Simulation summary

crystal	symmetry	case	method	remark	result	lab value
Nb2Ir2GaBi	I-42d, tetragonal	-	GGA-PBEsol	-	lowest optical phonon frequency at Γ (imaginary shown as negative) 80.49 cm⁻¹	-
MnZn2	P4/mmm	-	r²SCAN	not the ground state	net spin moment 1.14 Bohr magnetons per atom	-
HfV3C3Si	R3m, rhombohedral	-	MACE-MPA-0 (machine-learned potential)	-	VRH shear modulus G 96.43 GPa; VRH Young's modulus 249.1 GPa; c11 344.5 GPa; c12 124.4 GPa; c13 134.4 GPa; c33 316.5 GPa	-
Ti2Al3Co3	R-3m, rhombohedral	-	GGA-PBEsol	without LO-TO splitting	highest-frequency Γ mode without LO–TO splitting 430 cm⁻¹	-
Na2AgF3	P-3m1, trigonal	-	LDA	-	atomic volume 12.0 Å³/atom	-
LaNiAl	C2/m	+3.38% shear strain between [010] and [100]	HISS+SOC	-	theoretical band gap Eg 0.00 eV	unstrained LaNiAl (phase not stated): band gap 0 eV (a metal, no gap)
La2Si2O7	P21, monoclinic	-	r2SCAN+D3(BJ)	-	lowest optical phonon frequency at Γ (imaginary shown as negative) 36.32 cm⁻¹; direction-averaged optical dielectric constant 3.997; mean long-wavelength refractive index 1.999	La2Si2O7 (phase not stated): refractive index 1.752 (at 589 nm, least principal value)
HgTlN3O6	R3	-	SevenNet-l3i5 (machine-learned potential)	-	formation energy from the elements -0.32 eV per atom	-
TaN	P63mc, hexagonal	-	r²SCAN	doubtful	mean magnitude of the group velocity on the Fermi surface 2.539 10⁵ m/s	-
ZrFe2Sn	Fm-3m, cubic	-	HSEsol	-	theoretical band gap Eg 1.63 eV	-
Mo2SSe3	P3m1, trigonal	-1.5% (0001) biaxial strain	PET-OMat-S+D3(BJ) (machine-learned potential)	-	atomic volume 18.7 Å³/atom	-
AsAt3	R-3	-	rev-vdW-DF2	-	directionally averaged hole effective mass (harmonic mean) 0.745 mₑ; VRH shear modulus G 8.95 GPa; VRH Young's modulus 22.48 GPa; c11 34.05 GPa; c12 9.01 GPa	-
Mg2SiO4	P-3m1, trigonal	-2.25% strain along [1-100], no Poisson relaxation	rigid-ion Morse (force field)	-	elastic strain energy 2.877 meV/atom; σ_uniaxial (tensile > 0) -3.969 GPa	-
Be2ZnS2Se	Cmc21	-	r²SCAN	-	formation energy from the elements -1.05 eV per atom	-
Mg5HgS4Se2	P3m1	-1.5% biaxial strain in the (11-20) plane	B1WC	-	theoretical smallest direct gap 2.188 eV; median optical excitation energy 7.495 eV	-
Hf3Zr2TiAu6	Cmm2, orthorhombic	-	PET-MAD-S 1.6 (machine-learned potential)	-	formation energy from the elements -0.54 eV per atom	-